Simulation summary

crystal	space group	case	functional	remark	Voronoi atomic spin population ρ [electrons]
diamond cubic elemental silicon	Fd-3m, no. 227	Sn_{Si}–Vac_{Si} center, charge -1, spin 1/2, about C2h symmetry, nucleus: Si with 3 Si at 2.34 to 2.40 Å and 1 Sn at 2.81 Å, 3.8 Å from the atom with the most spin, mean of 2 alike	PBEsol on HSE06 geometries	sensitive to the k-mesh	-0.011